Calculated properties

We ran ωB97M-V/SMD//B3LYP-D4 on the first transition state in the aqueous cleavage of the Si-C bond of Si(OH)3-CF3 (a cluster model of a low-k film, as made or after a plasma) by HF (3 further explicit waters, etchant at 1 mol/L, associative path; at this point: Si-F forms and 2 H transfers) and found that its Wiberg bond order between the central Si and the leaving C is 0.67, its intrinsic atomic orbital (IAO) charge on the Si center is 1.77 e, its partial charge on the leaving carbon from intrinsic atomic orbital analysis is 0.57 e and its WBI of the forming Si–F bond is 0.14.
We ran ωB97M-V/SMD//B3LYP-D4 on the second transition state in the aqueous cleavage of the Si-C bond of Si(OH)<sub>3</sub>-CH<sub>3</sub> (a low-k organosilicate cluster model) by HF (6 further explicit waters, etchant at 1 mol/L, associative path; at this point: Si-C breaks and 3 H transfers) and found that its Wiberg bond order between the central Si and the leaving C is 0.38, its intrinsic atomic orbital (IAO) charge on the Si center is 1.87 e and its partial charge on the leaving carbon from intrinsic atomic orbital analysis is -0.95 e.